Task: estimate the r2SCAN+U result for rhombohedral Cr2GaInO6 (R3).
Answer: modulus of rigidity 103 GPa, elastic modulus (E) 266 GPa, Poisson's ratio 0.30, calculated density 6.14 g/cc, hydrostatic bulk modulus 215 GPa and Ranganathan–Ostoja-Starzewski anisotropy index 0.07

Task: estimate the r²SCAN result for cubic AlZnPd2 (Fm-3m).
Answer: Pd-4d N(EF) per eV per Pd atom 0.24, Zn-3d N(EF) per eV per Zn atom 0.009 and Al-3p N(EF) per eV per Al atom 0.48

Task: estimate the r²SCAN result for monoclinic RuLaH5 (P21/m).
Answer: ⟨q_Bader⟩(La) 1.85 e, ⟨q_Bader⟩(Ru) 0.20 e and ⟨q_Bader⟩(H) -0.41 e

Task: estimate the r²SCAN result for orthorhombic IrRh4La2B4 (Fmmm).
Answer: EFG Vzz (La) 20.1 ×10²¹ V/m², asymmetry parameter of the electric field gradient at La 0.99, La NQCC (absolute value) 100 MHz, highest-frequency La NQR line 19.2 MHz, EFG Vzz (B) 0.65 ×10²¹ V/m² and asymmetry parameter of the electric field gradient at B 0.92

Task: estimate the r2SCAN+rVV10 result for orthorhombic K2GeAs2 (Ibam).
Answer: mean Bader atomic volume of potassium 23.5 Å³, mean Bader atomic volume of germanium 18.1 Å³ and mean Bader atomic volume of arsenic 42.9 Å³

Task: estimate the r²SCAN result for hexagonal PdNbS2 (P63/mmc) (remark: metallic, and in good metals electrons carry most of the heat).
Answer: ratio of bulk to shear moduli (K/G) 2.44, longitudinal speed of sound 5.38 km s⁻¹, transverse sound velocity 2.77 km s⁻¹, average speed of sound 3.10 km s⁻¹, Debye temperature TD 352 K and minimum phonon thermal conductivity 0.89 W m⁻¹ K⁻¹

Q: What does r2SCAN+rVV10 give for C12H8O4 (P-1)?
A: The electron effective mass for density of states calculations is 2.0 m₀, the CB effective density of states at 300 K is 7e+19 per cm³, the energy difference between the first and second conduction bands is 1.15 eV, the hole mass is 7.2 m₀, the mh* (DOS) is 8.7 m₀ and the effective density of states at the valence band edge at 300 K is 6.5e+20 per cm³.

Q: What does r²SCAN give for monoclinic CuNa3As3 (C2/m)?
A: The Cu-3d N(EF) per eV per Cu atom is 0.20, the As-4s N(EF) per eV per As atom is 0.015 and the As-4p N(EF) per eV per As atom is 0.45.

Q: What does r²SCAN give for TiMoCrMn (F-43m)?
A: The n(Mn 3d) per atom summed over filled states is 5.9 and the occupied Mn 3d band center relative to the Fermi level is -1.85 eV.

Q: What does r2SCAN+rVV10 give for monoclinic Ce2TlCs3Te6 (C2/m)?
A: The E(VB) − E(VB−1) is 0.36 eV.

Task: estimate the r²SCAN result for trigonal ZnCuCsF6 (P312).
Answer: ab-plane hole mass 37 m₀

Q: What does r²SCAN give for rhombohedral YLaS2 (R3m)?
A: The CIE 1976 lightness is 67, the a* is 16, the CIE b* is 21 and the C* (CIELAB color) is 26.